{"formula": "Fe2(SeO3)3·H2O", "sg": "P21/c", "xc": "r²SCAN+U", "volume [Å³ per atom]": 13.3}
{"formula": "LiUI4", "sg": "C2/m", "xc": "r²SCAN+rVV10", "mean Bader basin volume (Li) [Å³]": 4.3, "mean Bader basin volume (U) [Å³]": 23.8, "mean Bader basin volume (I) [Å³]": 50.8}
{"formula": "Rb2CeScSe4", "sg": "P2/m", "xc": "r²SCAN+rVV10", "volume [Å³ per atom]": 30.1}
{"formula": "Ba3SiO", "sg": "Imma", "xc": "r²SCAN+rVV10 shifted to the HSE06 gap", "refractive index at long wavelengths": 3.91, "electronic permittivity": 15.3, "refractive index at 589 nm": 3.33, "birefringence at long wavelengths": 0.249, "birefringence at 589 nm": 0.783, "onset of direct absorption at 1 per μm [eV]": 0.44}